Calculated properties

| Crystal | Case | Method | Remark | Result |
|---|---|---|---|---|
| atomic O adsorbed on bare θ-TaN(0001), ending in Ta | 1.12 adsorbates per nm² | r²SCAN+rVV10 | the surface is metastable, as it has a lower form | net QTAIM charge of the adsorbate -1.24 e; work function change upon adsorption -0.06 eV; adsorbate spin magnetic moment from Hirshfeld partitioning (absolute value) 0.00 μB |
| Sn(NMe2)4 adsorbed on Ru(0001), with a full layer of H in fcc hollows | intact molecule, surface coverage 0.99 nm^-2 | r²SCAN+rVV10 | at best metastable, as a reacted form is lower in r2SCAN+rVV10 | net QTAIM charge of the adsorbate 0.10 e; work function change upon adsorption -1.05 eV |
| octafluorocyclobutane adsorbed on amorphous HfO2 with 6.7 OH per nm² | intact molecule, surface coverage 0.84 nm^-2 | r²SCAN+rVV10 | one small patch, and a learned potential made the glass | net QTAIM charge of the adsorbate -0.05 e; vacuum energy level shift on adsorption -0.10 eV |
| atomic Cl adsorbed on Mo(110) precovered with 7.1 Cl per nm² | 1.12 nm² cell | rev-vdW-DF2 | the layer rearranges into a higher form than its reference, and a lower one may exist | net atoms-in-molecules (AIM) charge of the adsorbate -0.57 e; adsorption-induced work function change -0.04 eV; highest harmonic vibrational frequency of the adsorbate 248 1/cm |
| SiH2(NEt2)2 adsorbed on α-cristobalite SiO2(101) with 2.4 OSiMe3 and 2.4 OH per nm² | intact molecule, surface coverage 0.61 nm^-2 | r²SCAN+rVV10 | one of several forms of this termination | net QTAIM charge of the adsorbate 0.01 e; vacuum energy level shift on adsorption 0.01 eV |
| SiH(NMe2)3 adsorbed on Si(110), with one H on each top Si atom | intact molecule, surface coverage 0.80 nm^-2 | r²SCAN+rVV10 | - | net QTAIM charge of the adsorbate 0.00 e; vacuum energy level shift on adsorption -0.31 eV |
| SiMe3(OMe) adsorbed on TiN(111), with a full layer of O in the places of the next N | intact molecule, surface coverage 1.08 nm^-2 | r²SCAN+rVV10 | an idealized termination; a bond of the surface opens | net QTAIM charge of the adsorbate 0.14 e; work function change upon adsorption -2.63 eV |
| Ti(NEtMe)4 adsorbed on hydroxylated α-Al2O3(0001), with 15.3 bridging OH per nm² | coverage 0.73 per nm², intact | r²SCAN+rVV10 | - | net QTAIM charge of the adsorbate 0.01 e; vacuum energy level shift on adsorption -0.06 eV |
| W(110) with adsorbed W(CO)4 | - | rev-vdW-DF2 | - | net atoms-in-molecules (AIM) charge of the adsorbate -2.80 e; work function change upon adsorption at one adsorbate per 1.14 nm² 0.14 eV; highest harmonic vibrational frequency of the adsorbate 2002 1/cm |
| HF adsorbed on amorphous Ta2O5 with 4.7 OH per nm² | coverage 0.79 per nm², intact | r²SCAN+rVV10 | one small patch, and a learned potential made the glass; the surface is metastable, as it has a lower form | net QTAIM charge of the adsorbate -0.07 e; vacuum energy level shift on adsorption 0.70 eV |
| atomic H adsorbed on fluorinated monoclinic ZrO2(-111), with 18.0 F per nm² | 0.75 adsorbates per nm² | r²SCAN+rVV10 | the surface is metastable, as it has a lower form; a bond of the surface opens | net QTAIM charge of the adsorbate 0.76 e; vacuum energy level shift on adsorption -0.20 eV; adsorbate spin magnetic moment from Hirshfeld partitioning (absolute value) 0.00 μB |
| SiF2N(CH3)2 adsorbed on Ni/Si-terminated NiSi(010) (axes b < a < c) | - | rev-vdW-DF2 | - | net atoms-in-molecules (AIM) charge of the adsorbate -0.30 e; work function change upon adsorption at one adsorbate per 1.16 nm² -0.33 eV; highest harmonic vibrational frequency of the adsorbate 3034 1/cm |
| atomic F adsorbed on GaAs(100)-(2×2), ending in As dimers with one H each | coverage 0.78 per nm² | r²SCAN+rVV10 | a self-trapped state could be lower; the gap nearly closes, so it's sensitive to the cell and method | net QTAIM charge of the adsorbate -0.78 e; vacuum energy level shift on adsorption 0.41 eV; adsorbate spin magnetic moment from Hirshfeld partitioning (absolute value) 0.01 μB |
| Rh(CO)4 adsorbed on Rh(111) | - | rev-vdW-DF2 | a ligand is bound by another atom than usual | net atoms-in-molecules (AIM) charge of the adsorbate -0.49 e; work function change upon adsorption at one adsorbate per 1.01 nm² 0.46 eV; highest harmonic vibrational frequency of the adsorbate 2041 1/cm |
| adsorbed CH3CH(CH3)NCHCNC(CH2)CH3 on the Ni-terminated (100) surface of δ-Ni2Si (axis convention b < a < c) | - | rev-vdW-DF2 | - | net atoms-in-molecules (AIM) charge of the adsorbate -0.24 e; work function change upon adsorption at one adsorbate per 1.57 nm² -0.82 eV; highest harmonic vibrational frequency of the adsorbate 3091 1/cm |
| Ni(111) with adsorbed CH2N | - | rev-vdW-DF2 | - | net atoms-in-molecules (AIM) charge of the adsorbate -0.55 e; work function change upon adsorption at one adsorbate per 0.85 nm² -0.48 eV; highest harmonic vibrational frequency of the adsorbate 3072 1/cm |